Simulation summary

According to PBE0-D3(BJ) on r2SCAN+rVV10 geometries, one Cl2 molecule in SiOCN glass (H atomic fraction 11%, model stoichiometry Si40O40N18C10H14) (at one cell's bottleneck, in a ring of 11 Si, 1 C, 3 N and 7 O atoms, centred 2.12 Å from the nearest atom of the undisturbed glass, closest contact Cl to H 2.46 Å) (remark: not checked against measurements; the glass is a bond-switching model; for the intact gas, which may also react with the glass) has an activation energy of permeability (peak of the lowest-barrier path across the glass, gas-phase reference) of 0.25 eV and a percolation barrier for diffusion through the glass, measured from the deepest site of 0.84 eV. At the r²SCAN level, the P21/c monoclinic phase of HfO2 with Lu dopants on 12.5% of cation sites and Ta co-dopants on 12.5% (stress-free, one quasi-random Hf24Lu4Ta4O64 cell) (remark: not checked against measurements) shows an energy above the polar orthorhombic phase (Pca2_1) of -48.3 meV per formula unit. At the transition-state theory with Eckart tunneling on PW6B95-D3(BJ)//ωB97X-D3(BJ) level, the exchange reaction GaF3(g) + AlH3(g) → GaHF2(g) + AlH2F(g) (remark: not checked against measurements; in ωB97M-V at 300 °C it's limited by collisions, so only an upper bound; overstated, as the saddle lies below the reactants; the pair may be trapped as a complex) shows a log10 of the high-pressure-limit rate constant (cm³ molecule⁻¹ s⁻¹) at 100 °C of -9.3, a log10 of the high-pressure-limit rate constant (cm³ molecule⁻¹ s⁻¹) at 200 °C of -9.3, a log10 of the high-pressure-limit rate constant (cm³ molecule⁻¹ s⁻¹) at 300 °C of -9.3 and a log10 of the high-pressure-limit rate constant (cm³ molecule⁻¹ s⁻¹) at 400 °C of -9.2. According to r2SCAN+rVV10, a W atom (in C5O5W; bonded to 5 C, and to O of the surface) of reacted W(CO)6 (split into C5O5W (on Mo and O) and CO (on Mo)) on Mo(110), with half a layer of O in threefold hollows (2×1) (coverage 0.89 per nm²) (remark: other products may be lower) has a minimum W–C bond length of 1.99 Å, a d_max(W–C) of 2.09 Å, a W(adsorbate)-O(surface) bond distance of 2.18 Å and a vertical offset Δz from the highest non-H atom of the pre-adsorption surface of 1.9 Å. At the harmonic transition-state theory on optB88-vdW//rev-vdW-DF2 level, SiHI2* dissociation to SiHI* + I* over Si-terminated TiSi(210) (lattice constants b < c < a) (remark: the same calculation in rev-vdW-DF2 missed its lab check on barriers; a bond is so stretched that an adsorbate may be little more than its pieces; the path may not begin at the reactant's pose) shows a log10 of the rate constant of the forward reaction in s⁻¹ at 200 °C of 11.3, a log10 of the rate constant of the forward reaction in s⁻¹ at 300 °C of 11.6 and a log10 of the rate constant of the forward reaction in s⁻¹ at 400 °C of 11.8. At the rev-vdW-DF2//r2SCAN+rVV10 level, the reaction [C5H9O2]* + Hf(NMe2)4 → NMe2* + [C5H9O2]Hf(NMe2)3 (Hf(NMe2)4 = tetrakis(dimethylamido)hafnium) at a full inhibitor layer of pivalic acid (bound by tBuCOOH + OH* → C5H9O2* + H2O; 2.8 per nm²), less one molecule per cell, on amorphous SiO2 with 4.1 OH per nm² (1.45 nm² cell) (remark: not checked against measurements; one patch of a glass that a learned potential made; the slab has a lower form) shows a reaction energy to the adsorbed products, relative to the separated reactants of -1.27 eV. At the DD-PBE0 on HSE06 geometries level, a Cu_Hf center in ordered Hf0.5Zr0.5O2 (Pc, no. 7) (polar orthorhombic phase, Hf and Zr in alternate (001) planes, charge 0, spin 3/2, about C1 symmetry, nucleus: O with 1 Cu at 1.98 Å, 1 Hf at 2.12 Å and 2 Zr at 2.14 to 2.27 Å, 1.98 Å from the atom with the most spin) (remark: a lower, rearranged state exists) shows an isotropic part of the ¹⁷O hyperfine tensor of -18.3 MHz, an electron–nuclear dipolar coupling constant T for ¹⁷O (A∥ = A_iso + 2T) of -11.3 MHz, an eQV_zz/h at the ¹⁷O nucleus of -3.37 MHz and a Voronoi spin population of the atom of 0.193 electrons. At the rev-vdW-DF2//r2SCAN+rVV10 level, the reaction H(g) → H(surface) on RuAl(110) slab, initially bare, with H surface coverage of 23.9 atoms per square nanometre (1.00 nm² cell) (remark: r2SCAN+rVV10 missed its lab check; r2SCAN+rVV10's magnetism here may be an artefact) shows a coverage-averaged reaction energy, 0 → this coverage of -2.84 eV. According to r2SCAN+rVV10, the reaction GaCH3(g) + NH2* → NH(GaH(CH3))* (insertion in a surface bond) at a surface Al atom on H-passivated AlN(0001), except at the reaction site (H on three top atoms in four, a neighbouring Al bears H, 1.00 nm² cell) (remark: not checked against measurements; a higher saddle may lie on the way; an electron probably moves on adsorption; the surface has already gained unpaired spins; the surface rearranged as it relaxed) has an activation energy from the adsorbed state of 1.15 eV. At the ωB97M-V/C-PCM//B3LYP-D4 level, the breaking of the Ga-N bond in a cluster model of GaN, Ga(OH)2(H2O)-NHGa(OH)2(H2O), on reaction with H3PO4 in the aqueous phase (3 further explicit waters, etchant at 1 mol/L, a path on which the metal first binds the new group) (remark: this method missed its lab check; the change with temperature is unreliable; the metal has fewer neighbors than in many solids, so may react far more easily than its film; the metal may hold too few waters; ωB97M-V's barriers on metals are below measured ones; forms with a further bridge, which can be much lower, were left out) shows a per-bond log10 TST rate (rate in s⁻¹) for 1 M etchant at T = 80 °C of 1.7 and a per-bond log10 TST rate (rate in s⁻¹) for 1 M etchant at T = 160 °C of 3.8. According to LDA, Be-substituted polar orthorhombic ZrO2 with Be on 3.12% of cation sites and 1.56% of the O sites vacant to compensate it ((111) film at +2% biaxial strain, one quasi-random Zr31BeO63 cell, single domain, axis 1 the long one and 3 along the polarization as counted from fluorite) (remark: not checked against measurements) has an e33 of -2.16 C m⁻², an e31 of -1.46 C m⁻², an e32 of -2.00 C m⁻², an e15 of 0.02 C m⁻² and an e24 of 0.86 C m⁻². According to rev-vdW-DF2 on r2SCAN+rVV10 geometries, one H2O molecule in C96H54 model of a-C:H at 36 at% H (remark: not checked against measurements; the glass is a bond-switching model; for the intact gas, which may also react with the glass) has a median E_a for permeation (highest transition state on the easiest route through the glass vs. the free gas, n = 5 cells) of 1.06 eV and an energy barrier for diffusion along the easiest path through the glass (highest point minus lowest-energy site, median of 5 supercells) of 1.49 eV. At the r2SCAN (VASP) level, P on C's site at the quadruple Shockley stacking fault (4,4) on (0001) in CSi (P6_3mc, no. 186) (4H polytype, Zhdanov numbers counted towards the Si face, charge +1) (remark: not checked against measurements; uncertain by about 0.01 eV from the potential step across the fault) shows an energy change on moving the guest from a bulk cubic site on its lower-energy side of the polar fault to the site nearest the fault plane (negative if bound) of 0.143 eV and an energy change on moving the guest from a bulk cubic site on its lower-energy side of the polar fault to the lowest-energy site near the fault (negative if bound) of 0.098 eV. According to rev-vdW-DF2, HCHO* → CH2* + O* on the Al-terminated Al3Ti(110) surface (remark: this method missed its lab check) has an activation barrier relative to the adsorbed reactant of 0.40 eV and a TS energy vs. gas-phase reactant of -1.20 eV. According to rev-vdW-DF2, the transition state for diffusion of C into the Al/Rh-terminated RhAl(110) surface (1.3 C atoms/nm², between its most stable site up to 2.15 Å deep and that 2.15 to 4.3 Å deep) has a largest host-lattice atomic displacement u_max of 0.49 Å and a lattice distortion energy of the host of 1.64 eV. According to r2SCAN+rVV10, zinc blende Al0.75Sc0.25N with Ge on 18.8% of the cation sites and compensating vacancies on 6.25% of the cation sites (stress-free, one quasi-random Al24Sc12Ge9N48 cell) has a cell volume normalised by the number of cation sites of 22.62 Å^3. According to a collision-limit estimate on ωB97M(2)//PBE0-D3(BJ), the gas-phase reaction CFCl3 → CFCl2 + Cl (remark: not checked against measurements) has a log10 of the upper limit to the high-pressure-limit rate constant (s⁻¹) at 200 °C of -16.9, a log10 of the upper limit to the high-pressure-limit rate constant (s⁻¹) at 300 °C of -10.8 and a log10 of the upper limit to the high-pressure-limit rate constant (s⁻¹) at 400 °C of -6.6. According to GGA-PBEsol, Nd-substituted polar orthorhombic HfO2 with Nd on 6.25% of cation sites and 1.56% of the O sites vacant to compensate it (stress-free, one quasi-random Hf30Nd2O63 cell, single domain, axis 1 the long one and 3 along the polarization as counted from fluorite) (remark: not checked against measurements) has a d33 of -2.5 pm/V, a d31 of -2.5 pm/V, a d32 of -2.2 pm/V, a d15 of -3.1 pm/V, a d24 of 7.5 pm/V and a piezoelectric strain coefficient d33,f of a laterally clamped film, along c of -3.96 pm/V. According to r2SCAN+rVV10//rev-vdW-DF2, the dissociation step *Ru(C2H5)(CO)2 → *Ru(C2H5)(CO) + *CO on the (0001) facet of Ru (remark: this method puts whole depositions too far uphill) has a reaction energy at infinite separation of the adsorbed species of -0.09 eV. At the a mean-field microkinetic model on rev-vdW-DF2 (worse than guessing on published processes) level, thermal ALD of TaSi2 on Si-terminated TaSi2(10-12) using Ta(N(CH3)2)5 followed by SiH3CH3 (doses: 10 Pa for 2 s then 100 Pa for 10 s, with 5 s purges) (remark: this model missed its lab check; the model has no sink for the precursor's carbon, so any that stays limits growth; saturation is unsure, as dense layers rebuild the surface; no growth of TaSi2, with solid TaC favoured; that may be false, as this functional puts deposition too far uphill) shows a net Si deposition per ALD cycle at 100 °C of 0.00 atoms/nm² and a net Ta deposition per ALD cycle at 100 °C of 0.00 atoms/nm². At the r2SCAN + Boltzmann transport with a constant mean free path level, C14 Laves phase KAu2 (P63/mmc) (r2SCAN structure) (remark: this method missed its lab check) shows an apparent charge-carrier density from the modulus of the mean Hall constant at 295 K of 2.86 ×10²² cm⁻³ and a Hall mobility at 295 K normalized to a 1 nm mean free path of 1.07 cm²/Vs. According to r²SCAN, an O atom (neighbours Ga at 1.82 Å (which has 4 O), In at 2.04 Å (5 O), In at 2.26 Å (4 O); 3.21 Å from the defect) at an O vacancy (charge 0; the missing O was bonded to 2 In and 1 Ga; nearest metals In at 1.9 Å, In at 2.0 Å, Ga at 2.9 Å, Zn at 3.9 Å and Zn at 4.0 Å) in low-density amorphous InGaZnO4 (5.53 g/cm³) (remark: such values missed their lab check; a learned potential made the glass) has a ¹⁷O QCC (C_Q) of 4.29 MHz and an EFG tensor asymmetry of 0.27. At the HSE06 on r2SCAN geometries level, a Ga atom (neighbours O at 1.87, 1.89, 1.89 and 1.96 Å; H at 1.74 Å; nearest metal Ga at 2.87 Å; 1.74 Å from the defect) at an O vacancy holding one H (charge 0; as H on metal; the missing O was bonded to 3 Ga; nearest metals Ga at 1.6 Å, Ga at 1.8 Å, Ga at 2.3 Å, Ga at 3.4 Å and Ga at 3.5 Å) in a-GaZnO (Ga:Zn = 5:1) (remark: not checked against measurements; a learned potential made the glass; this method's Ga and In couplings were 30 to 70% too small in two measured radicals; the isotropic part lacks core polarization; this form is never the stable one in HSE06) shows an a_iso for ⁶⁹Ga of 199 MHz, a smallest-magnitude ⁶⁹Ga A-tensor principal value of 188 MHz, a principal value of A(⁶⁹Ga) with the second-largest magnitude of 189 MHz and a largest-magnitude principal component of the gallium-69 hyperfine interaction of 220 MHz. According to r²SCAN, the Te_Si–O_i pair in diamond cubic Si (Fd-3m, no. 227) (charge +1, Cs symmetry, local vibrational mode: the highest of 2, an asymmetric Si-O-Si stretch) has a mode kinetic energy fraction on the defect O of 0.80, a kinetic energy fraction of the mode localized on a Si neighbor at 1.60 Å from the defect O of 0.13, a kinetic energy fraction of the mode localized on a Si neighbor at 1.63 Å from the defect O of 0.07 and an angle between ⟨111⟩ and the displacement of the defect O atom of 4 deg.